DFT (PBEsol) run on triclinic Ga₄Pb₃CdO₁₀ (No. 1) finished: formation energy per atom = -1.48 eV/atom
DFT (PBEsol) run on BeCuGaTe3 (Cm) (remark: doubtful) finished: low-frequency dielectric constant = 13.0
WC run on tetragonal SnIn₂AgAu₂ (No. 115), (001) in-plane biaxial strain of -2.25% finished: electronic DOS in a window of about ±0.2 eV centered on the Fermi energy = 0.328 states/eV per atom
hybrid DFT (HSE06) run on NbMo2C (Cmcm), on the lattice of NbV2C finished: lowest Γ-point phonon frequency excluding acoustic modes (imaginary reported as negative) = 180.5 cm⁻¹
DFT (r2SCAN) run on tetragonal Ga₂ZnBaGe (No. 119) finished: formation energy per atom = -0.41 eV/atom
PET-OMat-S+D3(BJ) (machine-learned potential) run on orthorhombic calcium trisulfide (No. 41) finished: lowest Γ-point phonon frequency excluding acoustic modes (imaginary reported as negative) = -26.75 cm⁻¹
hybrid DFT (HSE06) run on tetragonal Cu₂AuAsTe₄ (No. 121) finished: theoretical Eg = 0.00 eV
DFT (PBEsol) run on orthorhombic Hg₂CdSe₂Te (No. 36) finished: lowest Γ-point phonon frequency excluding acoustic modes (imaginary reported as negative) = 20.72 cm⁻¹, mean κ_lat (T = 300 K) = 0.844 W/mK, directionally averaged lattice thermal conductivity at 300 K without isotope scattering = 0.846 W/mK
DFT (r2SCAN) run on trigonal SnTlCsF₆ (No. 149) finished: CBM effective mass = 1.06 m₀
DFT (PBEsol) run on TiNbGaAl (Pmmm), -2% biaxial strain in the (100) plane (remark: without LO-TO splitting) finished: top zone-centre optical mode = 339 cm⁻¹
BLYP run on A15 AuV₃, (110) in-plane biaxial strain of +1.6% finished: lowest Γ-point phonon frequency excluding acoustic modes (imaginary reported as negative) = 59.78 cm⁻¹
DFT (PBEsol) run on Mg5TiAl2 (C222) finished: formation energy per atom = 0.04 eV/atom
r2SCAN+SOC run on orthorhombic Rh₃Ir (No. 65) finished: average volume per atom = 13.8 A^3/atom
PBEsol+DMFT run on rhombohedral RuLaBa₂O₆ (No. 148), under uniaxial strain of +1% in the [0001] direction (remark: not the ground state) finished: largest lasting magnetic moment of any d shell in the paramagnetic regime = 2.390 μB, maximum short-time (τ = 0) d-shell moment = 2.702 μB
DFT (r2SCAN) run on tetragonal Al₂GaAs₃ (No. 119), under uniaxial strain of +1% in the [001] direction finished: average volume per atom = 22.9 A^3/atom
DFT (PBEsol) run on tetragonal Cu₄TiSc₃ (No. 123) finished: net magnetization = 0.09 Bohr magnetons per atom